Calculated properties

Formula & Symmetry & System & Functional & Remark & Result \\
\hline
alpha-quartz SiO2 & P3221 & Bi on Si's site, net spin 1 μB at charge 0 and 0 μB at charge -1 & HSE06 & one vibration describes it poorly; such values missed their lab check & Huang Rhys factor (charge 0, from the geometry of charge -1) 46; effective phonon energy (charge 0, along the 0/-1 configuration coordinate) 25 meV; Huang Rhys factor (charge -1, from the geometry of charge 0) 36; effective phonon energy (charge -1, along the 0/-1 configuration coordinate) 28 meV; emission width at 0 K (hole capture at charge -1) 0.50 eV \\
monoclinic HfO2 & P21/c & W on Hf's site, net spin 2 μB at charge -2 and 1 μB at charge -3, in a metastable form at charge -2 & DD-r²SCAN & one charge is never the lowest (negative U); the same atoms are lower as another defect; one vibration describes it poorly; such values missed their lab check & Huang Rhys factor (charge -2, from the geometry of charge -3) 47; effective phonon energy (charge -2, along the -2/-3 configuration coordinate) 25 meV; effective phonon energy (charge -3, along the -2/-3 configuration coordinate) 30 meV \\